Simulation summary

ωB97M-V/SMD//B3LYP-D4 gives the third transition state in the aqueous cleavage of the Sb-O bond of Sb(OH)2-OSb(OH)2 (a cluster model of the native oxide of a III-V compound of Sb) by acid hydrolysis with H3O⁺ (3 further explicit waters, etchant at 1 mol/L, associative path; at this point: H transfer) a Sb-O Wiberg bond order (bond to the leaving group) of 0.19, an IAO partial charge of the central Sb of 1.64 e and a q_IAO(leaving O) of -0.87 e.
ωB97M-V/SMD//B3LYP-D4 predicts that the first intermediate in the aqueous cleavage of the Sb-O bond of Sb(OH)2-OSb(OH)2 (a cluster model of the native oxide of a III-V compound of Sb) by HF2⁻ (3 further explicit waters, etchant at 1 mol/L, associative path; at this point: adduct) has a Sb-O Wiberg bond order (bond to the leaving group) of 0.62, an IAO partial charge of the central Sb of 1.60 e, a q_IAO(leaving O) of -0.94 e and a WBI of the newly formed Sb–F bond of 0.18.